Simulation summary

Task: estimate the r2SCAN result for MoZn (I4/mmm) (-2% biaxial strain in the (100) plane).
Answer: electronic density of states near the Fermi level (within about 0.2 eV) 0.340 states/eV per atom, strain energy 13.03 meV atom⁻¹ and mean in-plane normal stress in the tension-positive convention -7.289 GPa

Task: estimate the MS-B86bl result for PtZrSe3Te (Pm).
Answer: electronic density of states near the Fermi level (within about 0.2 eV) 0.138 states/eV per atom

Q: What does OFR2 give for Fe₄NiPt (P6/mmm, no. 191) (biaxial ε_∥ = +2%, (0001) plane)?
A: The electronic density of states near the Fermi level (within about 0.2 eV) is 1.173 states/eV per atom, the spin polarization near the Fermi level is -40.95 %, the largest local spin magnetic moment μ_spin is 2.422 μB, the strain energy is 6.767 meV atom⁻¹ and the mean in-plane normal stress in the tension-positive convention is 6.297 GPa.

Q: What does r2SCAN give for Y4AlBi5 (I4/m)?
A: The electronic density of states near the Fermi level (within about 0.2 eV) is 0.325 states/eV per atom.

Q: What does PBEsol give for AlInSe₂ (R3̄m, no. 166)?
A: The electronic density of states near the Fermi level (within about 0.2 eV) is 0.111 states/eV per atom, the G_Hill is 23.83 GPa, the Young's modulus (Voigt–Reuss–Hill average) is 62.18 GPa, the C11 is 95.58 GPa, the C12 is 31.23 GPa and the C13 is 33.58 GPa.

Task: estimate the PBEsol result for Ni3Se2 (Cmcm) (on the lattice of Ni3Te2).
Answer: electronic density of states near the Fermi level (within about 0.2 eV) 1.057 states/eV per atom

Q: What does r2SCAN give for VCu3 (Fm-3m)?
A: The electronic density of states near the Fermi level (within about 0.2 eV) is 0.537 states/eV per atom, the mean Fermi velocity ⟨v_F⟩ is 2.994 10⁵ m/s, the G_Hill is 59.07 GPa, the Young's modulus (Voigt–Reuss–Hill average) is 159.8 GPa and the ν_H is 0.352.

Q: What does MGGAC give for HfOZr₂ (C2, no. 5) (pressure: 12 GPa)?
A: The electronic density of states near the Fermi level (within about 0.2 eV) is 0.481 states/eV per atom.

Task: estimate the r2SCAN result for CoFe₄Mn₃ (P2/m, no. 10) (remark: doubtful).
Answer: electronic density of states near the Fermi level (within about 0.2 eV) 0.719 states/eV per atom, spin polarization near the Fermi level -2.44 % and largest local spin magnetic moment μ_spin 2.622 μB

Q: What does PBEsol give for W2CoPt2Ni (P4mm) (on the lattice of Fe2CoPt2Ni)?
A: The electronic density of states near the Fermi level (within about 0.2 eV) is 0.982 states/eV per atom, the spin polarization near the Fermi level is -44.35 %, the G_Hill is 179.3 GPa, the Young's modulus (Voigt–Reuss–Hill average) is 471.3 GPa, the C11 is 718.2 GPa and the C12 is 225.6 GPa.

Task: estimate the r2SCAN result for WAs2 (C2/m) (+1.6% biaxial strain in the (001) plane).
Answer: electronic density of states near the Fermi level (within about 0.2 eV) 0.412 states/eV per atom, strain energy 7.176 meV atom⁻¹ and mean in-plane normal stress in the tension-positive convention 4.132 GPa

Task: estimate the r2SCAN result for MoCr4Zn (F-43m).
Answer: electronic density of states near the Fermi level (within about 0.2 eV) 0.394 states/eV per atom, G_Hill 106.0 GPa, Young's modulus (Voigt–Reuss–Hill average) 276.4 GPa, C11 355.0 GPa, C12 175.2 GPa and C44 118.3 GPa

Task: estimate the LDA result for S₄V₅ (I4/m, no. 87).
Answer: electronic density of states near the Fermi level (within about 0.2 eV) 0.662 states/eV per atom

Task: estimate the r2SCAN result for CoMnRhSi (F4̄3m, no. 216) (biaxial ε_∥ = -3%, (001) plane).
Answer: electronic density of states near the Fermi level (within about 0.2 eV) 0.237 states/eV per atom, mean Fermi velocity ⟨v_F⟩ 6.488 10⁵ m/s, spin polarization near the Fermi level 96.21 %, largest local spin magnetic moment μ_spin 3.503 μB, element-resolved orbital moment for the most magnetic element 0.017 μB and strain energy 20.61 meV atom⁻¹

Q: What does PBEsol give for BaHg₂Sb₂Sr (P3̄m1, no. 164)?
A: The electronic density of states near the Fermi level (within about 0.2 eV) is 0.328 states/eV per atom.

Task: estimate the HSE06 result for LaB6 (Pm-3m).
Answer: electronic density of states near the Fermi level (within about 0.2 eV) 0.107 states/eV per atom

Task: estimate the HSE06 result for Ag₄AlSc₅ (P4/mmm, no. 123).
Answer: electronic density of states near the Fermi level (within about 0.2 eV) 0.536 states/eV per atom

Q: What does r2SCAN give for GeNiSiZr₂ (C2/m, no. 12)?
A: The electronic density of states near the Fermi level (within about 0.2 eV) is 0.554 states/eV per atom.

Q: What does PBEsol give for LaO₆V₂ (C2/m, no. 12) (at the lattice parameters of ScV₂O₆)?
A: The electronic density of states near the Fermi level (within about 0.2 eV) is 0.459 states/eV per atom, the spin polarization near the Fermi level is 99.53 % and the largest local spin magnetic moment μ_spin is 0.480 μB.

Task: estimate the WC result for Co₃MoPt₄ (I4/mmm, no. 139).
Answer: electronic density of states near the Fermi level (within about 0.2 eV) 1.230 states/eV per atom, spin polarization near the Fermi level -31.55 % and largest local spin magnetic moment μ_spin 1.886 μB

Task: estimate the PBEsol result for C₂La₃Sn (I4/mmm, no. 139).
Answer: electronic density of states near the Fermi level (within about 0.2 eV) 0.392 states/eV per atom

Task: estimate the HSE06 result for Ga₂HfMg₂Rh₂Zr (P4̄m2, no. 115).
Answer: electronic density of states near the Fermi level (within about 0.2 eV) 0.390 states/eV per atom

Q: What does HSEsol+SOC give for CaCu2Sn2 (C2/m)?
A: The electronic density of states near the Fermi level (within about 0.2 eV) is 0.298 states/eV per atom.

Task: estimate the LDA result for C₃NbTiW₂ (Cm, no. 8).
Answer: electronic density of states near the Fermi level (within about 0.2 eV) 0.298 states/eV per atom